SrYO (space group C2/m); DFT-PBEsol; volume 31.7 Å³ per atom
Nb5Ru3 (space group Cmmm); PET-OMat-S (machine-learned potential); volume 16.5 Å³ per atom
Hf5MnRh4 (space group P4/mmm, tetragonal); PET-OMat-S (machine-learned potential); volume 17.0 Å³ per atom
Y3Pd2Al (space group P4/mmm, tetragonal); DFT-PBEsol; volume 21.5 Å³ per atom